DFT results

crystal; space group; case; method; unit-cell parameter a [Å]; c [Å]; theoretical density [g cm⁻³]; avg. NN distance rNN [Å]; shortest Ti–neighbor distance in the first coordination shell [Å]; longest Ti–X distance (X = first-shell neighbor) [Å]
HfTiVN3; I4mm; -1.2% biaxial strain in the (001) plane; DFT (PBEsol); 2.995; 12.99; 9.097; 2.052; 1.996; 2.313